Simulation summary

Calculations on a ferroelectric o-phase (Pca21) Hf0.5Zr0.5O2 (001) layer between two grounded N-terminated MoN (0001) contacts (8-cation-layer film, cation-ordered, MoN electrodes (NiAs structure) strained to the film's lattice, monodomain, sharp interfaces, polarization referenced to the cubic fluorite phase) with LDA on r2SCAN+rVV10 geometries (remark: the same calculation in HSE06 missed its lab check; the electrode is strained by up to 8.1%; an electrode reconstructed) yield an electron barrier height for polarization directed away from the interface of 2.26 eV, an electron Schottky barrier height with polarization pointing toward the interface of 2.58 eV, a Schottky barrier for holes Φ_Bp (P away from the contact) of 1.76 eV and a depth of the valence-band maximum below the electrode Fermi level (P toward the interface) of 1.43 eV.

Calculations on a shorted capacitor of wurtzite AlN (0001) between Si-ended NiSi2(001) electrodes (8 cation planes thick, fluorite-type NiSi2 strained to fit the film, abrupt single-domain model) with PBEsol on r2SCAN+rVV10 geometries (remark: the same calculation in HSE06 missed its lab check; an electrode reconstructed) yield an electron barrier height for polarization directed away from the interface of 1.18 eV, an electron Schottky barrier height with polarization pointing toward the interface of 1.85 eV, a Schottky barrier for holes Φ_Bp (P away from the contact) of 3.07 eV and a depth of the valence-band maximum below the electrode Fermi level (P toward the interface) of 2.40 eV.

With LDA on r2SCAN+rVV10 geometries, we obtain for a shorted capacitor of wurtzite Al0.67Sc0.33N (0001) between C-ended TiC(111) electrodes (8 cation planes thick, ordered alloy with zigzag chains of the rarer cation, rock-salt TiC strained to fit the film, single domain) (remark: the same calculation in HSE06 missed its lab check; the electrode is strained by up to 7.1%; an electrode reconstructed; an interface reacted; a band edge is near the Fermi level in r2SCAN+rVV10, so carriers may spill into the film) an electron barrier height for polarization directed away from the interface of 2.44 eV, an electron Schottky barrier height with polarization pointing toward the interface of 1.08 eV, a Schottky barrier for holes Φ_Bp (P away from the contact) of -0.08 eV and a depth of the valence-band maximum below the electrode Fermi level (P toward the interface) of 1.28 eV.

Calculations on a ferroelectric o-phase (Pca21) Hf0.5Zr0.5O2 (001) layer between two grounded Ti-terminated TiN (111) contacts (single-domain ordered-alloy slab with 10 cation planes, rock-salt-structured TiN strained to match it, abrupt contacts, P = 0 for cubic fluorite) with LDA on r2SCAN+rVV10 geometries (remark: the same calculation in HSE06 missed its lab check; the film became distorted at an interface) yield an electron barrier height for polarization directed away from the interface of 0.66 eV, an electron Schottky barrier height with polarization pointing toward the interface of 0.41 eV, a Schottky barrier for holes Φ_Bp (P away from the contact) of 3.31 eV and a depth of the valence-band maximum below the electrode Fermi level (P toward the interface) of 3.56 eV.

With LDA on r2SCAN+rVV10 geometries, we obtain for a zero-bias MIM junction of FE Hf0.5Zr0.5O2(001) (Pca2_1) with W(110) on both sides (8 cation planes thick, ordered alloy, bcc W strained to fit the film, abrupt single-domain model, polarization counted from cubic fluorite, with 1/2 O removed for each outermost cation at its top interface, polarized toward the top interface) (remark: the same calculation in HSE06 missed its lab check) an electron barrier height for polarization directed away from the interface of 1.24 eV, an electron Schottky barrier height with polarization pointing toward the interface of 0.81 eV, a Schottky barrier for holes Φ_Bp (P away from the contact) of 2.76 eV and a depth of the valence-band maximum below the electrode Fermi level (P toward the interface) of 3.19 eV.

With PBEsol on r2SCAN+rVV10 geometries, we obtain for a wurtzite AlN(0001) film sandwiched between N-terminated VN(111) electrodes under short-circuit conditions (8-cation-layer monodomain film, abrupt interfaces, NaCl-type VN strained to match) (remark: the same calculation in HSE06 missed its lab check; the electrode is strained by up to 5.6%; an electrode reconstructed) an electron barrier height for polarization directed away from the interface of 3.02 eV, an electron Schottky barrier height with polarization pointing toward the interface of 3.50 eV, a Schottky barrier for holes Φ_Bp (P away from the contact) of 1.22 eV and a depth of the valence-band maximum below the electrode Fermi level (P toward the interface) of 0.74 eV.

With HSE06 band edges on the r2SCAN+rVV10 line-up, we obtain for a ferroelectric o-phase (Pca21) ZrO2 (001) layer between two grounded N-terminated WN (0001) contacts (8 cation layers thick, NiAs-type WN strained to match the film, abrupt interfaces, single domain, polarization referenced to cubic fluorite) (remark: this method missed its lab check; the electrode is strained by up to 6.8%; an electrode reconstructed) an electron barrier height for polarization directed away from the interface of 1.75 eV, an electron Schottky barrier height with polarization pointing toward the interface of 3.39 eV, a Schottky barrier for holes Φ_Bp (P away from the contact) of 3.83 eV and a depth of the valence-band maximum below the electrode Fermi level (P toward the interface) of 2.19 eV.

Calculations on WZ AlN(0001) between (0001)-oriented titanium plates with no voltage across them (8 cation planes thick, hcp Ti strained to fit the film, single domain) with PBEsol with a finer k-mesh on r2SCAN+rVV10 geometries (remark: the same calculation in HSE06 missed its lab check; the electrode is strained by up to 5.9%; an interface reacted) yield an electron barrier height for polarization directed away from the interface of 1.70 eV, an electron Schottky barrier height with polarization pointing toward the interface of 2.66 eV, a Schottky barrier for holes Φ_Bp (P away from the contact) of 2.55 eV and a depth of the valence-band maximum below the electrode Fermi level (P toward the interface) of 1.59 eV.

Calculations on a zero-bias MIM junction of FE Hf0.5Zr0.5O2(111) (Pca2_1) with Ti(0001) on both sides (t_FE = 6 cation layers, ordered cations, hcp-Ti strained to the FE lattice, abrupt monodomain model, P vs. cubic fluorite) with spin-polarized r2SCAN+rVV10 on geometries relaxed without spin (remark: the same calculation in HSE06 missed its lab check; the electrode is strained by up to 7.9%; an electrode reconstructed) yield an electron barrier height for polarization directed away from the interface of 0.98 eV, an electron Schottky barrier height with polarization pointing toward the interface of 1.13 eV, a Schottky barrier for holes Φ_Bp (P away from the contact) of 3.59 eV and a depth of the valence-band maximum below the electrode Fermi level (P toward the interface) of 3.44 eV.

Calculations on a metal-ferroelectric-metal stack of (001)-oriented P4mm PbTiO3 and Pt(001) electrodes at zero bias (monodomain ferroelectric of 17 cation planes with PbO terminations, biaxially strained by -1%, fcc platinum epitaxially strained to it, atomically sharp interfaces) with PBEsol on r2SCAN+rVV10 geometries (remark: the same calculation in HSE06 missed its lab check) yield an electron barrier height for polarization directed away from the interface of 1.17 eV, an electron Schottky barrier height with polarization pointing toward the interface of 0.79 eV, a Schottky barrier for holes Φ_Bp (P away from the contact) of 0.53 eV and a depth of the valence-band maximum below the electrode Fermi level (P toward the interface) of 0.91 eV.

Calculations on a wurtzite GaN(0001) film sandwiched between N-terminated TaN(111) electrodes under short-circuit conditions (8-cation-layer monodomain film, abrupt interfaces, NaCl-type TaN strained to match) with r2SCAN+rVV10 (remark: the same calculation in HSE06 missed its lab check; an electrode reconstructed; in GaN, electron barriers came out too high and hole barriers too low) yield an electron barrier height for polarization directed away from the interface of 1.16 eV, an electron Schottky barrier height with polarization pointing toward the interface of 0.84 eV, a Schottky barrier for holes Φ_Bp (P away from the contact) of 1.17 eV and a depth of the valence-band maximum below the electrode Fermi level (P toward the interface) of 1.49 eV.

Calculations on wurtzite AlN(0001) sandwiched between short-circuited Zr-terminated ZrB2(0001) electrodes (8 cation planes in the film, lattice mismatch taken up by straining the AlB2-type ZrB2, sharp-interface monodomain model) with RPBE on r2SCAN+rVV10 geometries (remark: the same calculation in HSE06 missed its lab check) yield an electron barrier height for polarization directed away from the interface of 0.42 eV, an electron Schottky barrier height with polarization pointing toward the interface of 2.48 eV, a Schottky barrier for holes Φ_Bp (P away from the contact) of 3.97 eV and a depth of the valence-band maximum below the electrode Fermi level (P toward the interface) of 1.91 eV.

With RPBE on r2SCAN+rVV10 geometries, we obtain for a tetragonal BaTiO3(001) film (space group P4mm) between two short-circuited SrO-terminated SrRuO3(001) electrodes (17 cation planes thick, ending in TiO2, cubic perovskite SrRuO3 strained to fit the film, abrupt single-domain model, with Hf in place of all the outermost cations at its top interface, polarized away from the top interface) (remark: the same calculation in HSE06 missed its lab check; a band edge may be pinned at the Fermi level) an electron barrier height for polarization directed away from the interface of 0.81 eV, an electron Schottky barrier height with polarization pointing toward the interface of 0.19 eV, a Schottky barrier for holes Φ_Bp (P away from the contact) of 1.09 eV and a depth of the valence-band maximum below the electrode Fermi level (P toward the interface) of 1.70 eV.

With PBEsol on r2SCAN+rVV10 geometries, we obtain for a wurtzite Al0.67Sc0.33N(0001) film sandwiched between Ti-terminated TiN(111) electrodes under short-circuit conditions (8 cation layers thick, ordered alloy with minority cations in zigzag chains, rock-salt TiN strained to match the film, abrupt interfaces, single domain) (remark: the same calculation in HSE06 missed its lab check; the electrode is strained by up to 5.6%) an electron barrier height for polarization directed away from the interface of 0.56 eV, an electron Schottky barrier height with polarization pointing toward the interface of 1.51 eV, a Schottky barrier for holes Φ_Bp (P away from the contact) of 2.36 eV and a depth of the valence-band maximum below the electrode Fermi level (P toward the interface) of 1.41 eV.

With r2SCAN+rVV10, we obtain for a shorted capacitor of wurtzite GaN (0001) between N-ended ZrN(111) electrodes (8 cation planes thick, rock-salt ZrN strained to fit the film, abrupt single-domain model) (remark: the same calculation in HSE06 missed its lab check; carriers spilled into the film in r2SCAN+rVV10, so barriers and fields reflect a pinned band edge, not the interface; in GaN, electron barriers came out too high and hole barriers too low) an electron barrier height for polarization directed away from the interface of -0.52 eV, an electron Schottky barrier height with polarization pointing toward the interface of 0.64 eV, a Schottky barrier for holes Φ_Bp (P away from the contact) of 2.83 eV and a depth of the valence-band maximum below the electrode Fermi level (P toward the interface) of 1.67 eV.

With HSE06 band edges on the r2SCAN+rVV10 line-up, we obtain for an MFM capacitor of tetragonal (P4mm) KNbO3 (001) with its Ru-terminated RuAl(001) top and bottom electrodes shorted (single-domain KO-terminated slab, 17 cation layers thick, CsCl-type RuAl constrained to the slab's in-plane lattice, abrupt contacts) (remark: this method missed its lab check; the electrode is strained by up to 5.8%; sensitive to the k-mesh; carriers spilled into the film in r2SCAN+rVV10, so barriers and fields reflect a pinned band edge, not the interface) an electron barrier height for polarization directed away from the interface of 0.32 eV, an electron Schottky barrier height with polarization pointing toward the interface of -0.11 eV, a Schottky barrier for holes Φ_Bp (P away from the contact) of 2.59 eV and a depth of the valence-band maximum below the electrode Fermi level (P toward the interface) of 3.02 eV.

With PBEsol on r2SCAN+rVV10 geometries, we obtain for a metal-ferroelectric-metal stack of (001)-oriented P4mm PbTiO3 and Ir(001) electrodes at zero bias (17 cation planes thick, ending in TiO2, fcc Ir strained to fit the film, abrupt single-domain model) (remark: the same calculation in HSE06 missed its lab check; carriers spilled into the film in r2SCAN+rVV10, so barriers and fields reflect a pinned band edge, not the interface) an electron barrier height for polarization directed away from the interface of 0.35 eV, an electron Schottky barrier height with polarization pointing toward the interface of -0.37 eV, a Schottky barrier for holes Φ_Bp (P away from the contact) of 1.29 eV and a depth of the valence-band maximum below the electrode Fermi level (P toward the interface) of 2.02 eV.

With self-consistent HSE06 on r2SCAN+rVV10 geometries, we obtain for a wurtzite GaN(0001) film sandwiched between Nb-terminated NbN(111) electrodes under short-circuit conditions (slab spanning 8 cation planes, NaCl-structure NbN constrained to the film's in-plane lattice, one domain) (remark: the same calculation in HSE06 missed its lab check; an interface reacted; a band edge is near the Fermi level in r2SCAN+rVV10, so carriers may spill into the film; in GaN, electron barriers came out too high and hole barriers too low; a hybrid is unreliable in the metal) an electron barrier height for polarization directed away from the interface of 1.00 eV, an electron Schottky barrier height with polarization pointing toward the interface of 0.62 eV, a Schottky barrier for holes Φ_Bp (P away from the contact) of 2.28 eV and a depth of the valence-band maximum below the electrode Fermi level (P toward the interface) of 2.65 eV.

With LDA on r2SCAN+rVV10 geometries, we obtain for a wurtzite GaN(0001) thin film sandwiched between MoSi2(110) electrodes under short-circuit conditions (8 cation planes thick, tetragonal MoSi2 strained to fit the film, single domain) (remark: the same calculation in HSE06 missed its lab check; the electrode is strained by up to 5.8%; an electrode reconstructed; an interface reacted; in GaN, electron barriers came out too high and hole barriers too low) an electron barrier height for polarization directed away from the interface of 0.54 eV, an electron Schottky barrier height with polarization pointing toward the interface of 1.12 eV, a Schottky barrier for holes Φ_Bp (P away from the contact) of 1.41 eV and a depth of the valence-band maximum below the electrode Fermi level (P toward the interface) of 0.83 eV.

With LDA on r2SCAN+rVV10 geometries, we obtain for a shorted capacitor of polar (Pca21) Hf0.5Zr0.5O2 (111) between Ru(0001) electrodes (6 cation planes thick, ordered alloy, hcp Ru strained to fit the film, abrupt single-domain model, polarization counted from cubic fluorite, with 1/4 O added for each outermost cation at its top interface, polarized away from the top interface) (remark: the same calculation in HSE06 missed its lab check) an electron barrier height for polarization directed away from the interface of 1.59 eV, an electron Schottky barrier height with polarization pointing toward the interface of 1.71 eV, a Schottky barrier for holes Φ_Bp (P away from the contact) of 2.37 eV and a depth of the valence-band maximum below the electrode Fermi level (P toward the interface) of 2.25 eV.

Calculations on a ferroelectric o-phase (Pca21) HfO2 (001) layer between two grounded O-terminated RuO2 (100) contacts (8 cation planes thick, rutile RuO2 strained to fit the film, abrupt single-domain model, polarization counted from cubic fluorite) with r2SCAN+rVV10 (remark: the same calculation in HSE06 missed its lab check; an electrode reconstructed; sensitive to spin) yield an electron barrier height for polarization directed away from the interface of 4.08 eV, an electron Schottky barrier height with polarization pointing toward the interface of 2.37 eV, a Schottky barrier for holes Φ_Bp (P away from the contact) of 0.85 eV and a depth of the valence-band maximum below the electrode Fermi level (P toward the interface) of 2.56 eV.

Calculations on a shorted capacitor of tetragonal (P4mm) BaTiO3 (001) between MoO2-ended SrMoO3(001) electrodes (17 cation planes thick, ending in BaO, cubic perovskite SrMoO3 strained to fit the film, abrupt single-domain model) with LDA on r2SCAN+rVV10 geometries (remark: the same calculation in HSE06 missed its lab check; carriers spilled into the film in r2SCAN+rVV10, so barriers and fields reflect a pinned band edge, not the interface) yield an electron barrier height for polarization directed away from the interface of 0.14 eV, an electron Schottky barrier height with polarization pointing toward the interface of -0.33 eV, a Schottky barrier for holes Φ_Bp (P away from the contact) of 1.62 eV and a depth of the valence-band maximum below the electrode Fermi level (P toward the interface) of 2.09 eV.

Calculations on WZ Al0.75Sc0.25N(0001) between (0001)-oriented hafnium plates with no voltage across them (8-cation-layer film, minority cations ordered in zigzag chains, hcp-Hf electrodes strained to the film lattice, monodomain) with PBEsol on r2SCAN+rVV10 geometries (remark: the same calculation in HSE06 missed its lab check; an interface reacted) yield an electron barrier height for polarization directed away from the interface of 0.79 eV, an electron Schottky barrier height with polarization pointing toward the interface of 1.51 eV, a Schottky barrier for holes Φ_Bp (P away from the contact) of 2.83 eV and a depth of the valence-band maximum below the electrode Fermi level (P toward the interface) of 2.12 eV.

With spin-polarized r2SCAN+rVV10 on geometries relaxed without spin, we obtain for a metal-ferroelectric-metal stack of (001)-oriented P4mm PbTiO3 and Rh(001) electrodes at zero bias (17 cation planes thick, ending in PbO, fcc Rh strained to fit the film, abrupt single-domain model) (remark: the same calculation in HSE06 missed its lab check) an electron barrier height for polarization directed away from the interface of 1.02 eV, an electron Schottky barrier height with polarization pointing toward the interface of 0.80 eV, a Schottky barrier for holes Φ_Bp (P away from the contact) of 1.03 eV and a depth of the valence-band maximum below the electrode Fermi level (P toward the interface) of 1.25 eV.